r2SCAN predicts that Sr5NaGeSe5 (Cm) has a shear modulus of 18 GPa and an elastic modulus (E) of 47 GPa.
r2SCAN+rVV10 gives CsCa2NH2 (P-3m1) a shear modulus of 28 GPa and an elastic modulus (E) of 69 GPa.
r2SCAN+D4 predicts that MoV6Se14 (P6_3/m) has a total magnetic moment per atom of 0.00 μB per atom.
HSE06 gives Mo2HgCaO8 (P-1) a calculated electronic band gap of 3.79 eV.
r2SCAN predicts that YMnBi2 (P63/mmc) has a volume of 27.8 Å^3/atom.
HSE06 predicts that CeAl31N32 (P-43m) has a calculated electronic band gap of 1.94 eV.
r2SCAN gives Sn2AlMn4Sb2 (P2/m) a calculated electronic band gap of 0.00 eV.
r2SCAN+rVV10 predicts that MnLa2N3 (Immm) has a total magnetic moment per atom of 0.00 μB per atom.